crystal & space group & case & theory & remark & formation energy [eV] \\
\hline
Mn2FeInN & P4/mmm & neutral Fe vacancy, 30-atom cell, from the pure elements & SevenNet-l3i5 (machine-learned potential) & doubtful: it relaxed to a cell whose proportions differ from the given one's by over 8% & 0.6 \\
AlB7P6As2 & P3m1 & neutral B-on-P antisite (site 1 of 6), 48-atom cell, from the pure elements & PET-OMAD-S (machine-learned potential) & - & 3.0 \\
Ga2 In2 Se3 Te1 & Pm & V$_{Ga}^{0}$ (site 4 of 4), 32-atom cell, from the pure elements & HSE06+D3(BJ) & doubtful: it includes the strain energy of another functional's geometry & 2.3 \\
Al4 N8 Sc3 Y1 & Cm & V$_{Sc}^{0}$ (site 2 of 3), 64-atom cell, from the pure elements & r2SCAN meta-GGA & - & 8.9 \\
Y2CoZn & P4/mmm & neutral Co-on-Zn antisite, 32-atom cell, from the pure elements & r2SCAN meta-GGA & - & 0.7 \\
In1 Mg1 Rh1 Zr1 & F-43m & V$_{Zr}^{0}$, 32-atom cell, from the pure elements & DFT (PBEsol) & - & 0.4 \\
TiTa2NbC4 & R3m & neutral Nb-on-Ta antisite (site 1 of 2), 32-atom cell, from the pure elements & MACE-MPA-0 (machine-learned potential) & - & 0.3 \\
Fe1 La2 O6 Pd1 & R-3 & V$_{La}^{0}$, 30-atom cell, from the pure elements & r2SCAN+rVV10 & not the ground state & 9.2 \\
As2 C2 Hf3 V1 & P3m1 & H$_{i}^{0}$, 32-atom cell, from the pure elements & PET-MAD-S 1.6 (machine-learned potential) & - & 0.7 \\
Cs1 Te2 Ti1 & C2/c & Te$_{Ti}^{0}$, 32-atom cell, from the pure elements & HSE06 hybrid DFT & doubtful: it includes the strain energy of another functional's geometry & 3.3 \\
C4 Mo1 Si2 Ti1 & P3m1 & C$_{Si}^{0}$ (site 2 of 2), 32-atom cell, from the pure elements & PET-OMat-S (machine-learned potential) & - & 3.9 \\
C1 Hf3 N2 Nb1 & Imm2 & V$_{Hf}^{0}$ (site 2 of 3), 35-atom cell, from the pure elements & DFT (PBEsol) & - & 3.2 \\
Be$_4$B (tetraberyllium boride) & P4/nmm & V$_{B}^{0}$, 40-atom cell, B-rich & r2SCAN meta-GGA & - & 2.4 \\
Mo1 Nb3 Ta1 W3 & R3m & Mo$_{Nb}^{0}$ (next to 6 Nb and 2 W), 32-atom cell, from the pure elements & WC & doubtful: it includes the strain energy of another functional's geometry & -0.2 \\
Cr1 Ru5 Si4 & P4/mmm & V$_{Ru}^{0}$ (site 2 of 3), 40-atom cell, from the pure elements & r2SCAN+rVV10 & not the ground state; doubtful: it includes the strain energy of another functional's geometry & 2.3 \\
As4 B5 Ga3 N4 & Cm & As$_{Ga}^{0}$ (next to 2 N), 32-atom cell, from the pure elements & r2SCAN+rVV10 & doubtful & 1.8 \\
B4 Mo1 Ti1 & P6/mmm & V$_{Mo}^{0}$, 24-atom cell, from the pure elements & r2SCAN+SOC & - & 0.7 \\
Ag1 Au2 Cs1 Se2 & C2/m & Se$_{Ag}^{0}$, 36-atom cell, from the pure elements & DFT-LDA & doubtful: it includes the strain energy of another functional's geometry & 0.8 \\
Al3 In3 P2 Sb4 & P1 & V$_{P}^{0}$ (next to 3 Al and 1 In), 24-atom cell, from the pure elements & HSE06 hybrid DFT & doubtful: it includes the strain energy of another functional's geometry & 3.3 \\
Mg2 O3 Zn1 & Cmmm & V$_{O}^{0}$ (site 2 of 4), 48-atom cell, from the pure elements & HSE06 hybrid DFT & doubtful: it includes the strain energy of another functional's geometry & 5.9 \\
I1 O6 Rh1 Sr1 & P312 & F$_{i}^{0}$, 27-atom cell, from the pure elements & r2SCAN+rVV10 & doubtful: it includes the strain energy of another functional's geometry & -0.6 \\
CsMnF4 & P4/n & neutral Mn vacancy, 24-atom cell, from the pure elements & HSE06 hybrid DFT & doubtful: the cell, or its vacuum, may be too small for this result & 9.9 \\
Ba1 Sr1 Te2 & R-3m & V$_{Te}^{0}$, 28-atom cell, from the pure elements & HSE06 hybrid DFT & doubtful: it includes the strain energy of another functional's geometry & 4.7 \\
SrLa2Rh9 & R-3m & neutral La vacancy, 36-atom cell, from the pure elements & r2SCAN meta-GGA & - & 4.4 \\